DFT results

crystal & space group & case & method & remark & result \\
\hline
TlBiPo2 & R-3m, rhombohedral & - & r²SCAN+rVV10 & - & energy above hull 0.0 meV/atom; cohesive energy 2.67 eV/atom; density 9.43 g/cm³; formation energy with spin-orbit coupling -0.115 eV/atom \\
K3Cu3P2 & R-3m, rhombohedral & - & r2SCAN meta-GGA & - & vibrational free energy (50 K) 28 meV/atom; vibrational free energy (100 K) 22 meV/atom; vibrational free energy (200 K) -1 meV/atom; vibrational free energy (298 K) -35 meV/atom; vibrational free energy (600 K) -183 meV/atom; vibrational free energy (1000 K) -438 meV/atom \\
ScPtSi & Pnma, orthorhombic & - & r2SCAN meta-GGA & - & thermal pressure at 300 K (a) 3.8 MPa/K; thermal pressure at 300 K (b) 4.4 MPa/K; thermal pressure at 300 K (c) 4.3 MPa/K \\
V3GeC & Cmcm, orthorhombic & - & r2SCAN meta-GGA & - & vibrational free energy (50 K) 59 meV/atom; vibrational free energy (100 K) 58 meV/atom; vibrational free energy (200 K) 48 meV/atom; vibrational free energy (298 K) 31 meV/atom; vibrational free energy (600 K) -61 meV/atom; vibrational free energy (1000 K) -239 meV/atom \\
YPtAs & P63/mmc, hexagonal & - & r2SCAN meta-GGA & - & highest phonon energy 31 meV \\
Ba7Ti(BO3)6 & R-3, rhombohedral & at a temperature of 300 K & r2SCAN meta-GGA & - & median free path (heat carriers) 19 nm; median speed (heat carriers) 2.1 km/s; median lifetime (heat carriers) 6.7 ps \\
L12-ordered Cu3Ag & - & at a temperature of 600 K & r2SCAN meta-GGA & metallic, and in good metals electrons carry most of the heat; by r2SCAN, their part is 290 W/(m K) at 300 K; the lattice part leaves out scattering by electrons, so may be too high & lattice thermal conductivity 1.9 W/(m K); isotopically pure lattice thermal conductivity 1.9 W/(m K); lattice thermal conductivity in 100 nm grains 1.7 W/(m K); lattice thermal diffusivity 0.59 mm²/s; isochoric heat capacity 3.16 MJ/(m³ K); heat capacity weighted anharmonic linewidth percent of frequency 7.9 \\
defect chalcopyrite ZnGa2S4 & I-4, tetragonal & at a temperature of 600 K & r2SCAN meta-GGA & - & lattice thermal conductivity (a) 6.2 W/(m K); lattice thermal conductivity (b) 6.2 W/(m K); lattice thermal conductivity (c) 8.2 W/(m K) \\
PtCr2O6 & Pnnm, orthorhombic & - & r²SCAN+U & - & rms displacement along one axis at 0 K (Pt) 0.025 Å; rms displacement along one axis at 0 K (Cr) 0.036 Å; rms displacement along one axis at 0 K (O) 0.051 Å \\
Ca3(BO3)As & P63/mmc & at 300 K & r2SCAN meta-GGA & - & median free path (heat carriers) 16 nm; median speed (heat carriers) 3.1 km/s; median lifetime (heat carriers) 5.6 ps \\
skutterudite IrAs3 & - & - & r2SCAN meta-GGA & - & mean on site force constant (Ir) 322 N/m; mean on site force constant (As) 220 N/m \\
Cu3NbTe2S2 & Cmm2, orthorhombic & at a temperature of 600 K & r2SCAN meta-GGA & - & lattice thermal conductivity within one 100 nm grain (a) 1.7 W/(m K); lattice thermal conductivity within one 100 nm grain (b) 1.7 W/(m K); lattice thermal conductivity within one 100 nm grain (c) 1.5 W/(m K) \\